ZrN (#225), diffusion of interstitial platinum
functional: RPBE on r2SCAN geometries
remark: not checked against measurements
barrier to long-range 3D migration: 1.73 eV
formation energy of the highest transition state for Pt migration, referenced to bulk Pt: 9.58 eV
energy of the true interstitial relative to the lowest-energy configuration, in which it occupies a host site: 1.30 eV
activation energy for migration as a true interstitial, with no stop on a host atom's site: 0.43 eV

wurtzite ZnO (P63mc), K migration by the interstitial mechanism, path: the lowest for long-range travel within one plane, charge +1
functional: HSE06 hybrid DFT
remark: not checked against measurements
migration barrier: 0.35 eV

Ta4N3 (#139), diffusion of interstitial copper, atomically ordered alloy
functional: HSE06 on r2SCAN geometries
remark: not checked against measurements; a lower path may be missing; a hybrid on so coarse a k-mesh is unreliable in a metal
in-plane migration barrier, (001) plane: 4.38 eV

diffusion of the Si self-interstitial in bulk fluorite CoSi2
functional: DFT (PBEsol)
remark: not checked against measurements; the defect's lowest form includes an antisite, and might come apart
migration energy: 2.78 eV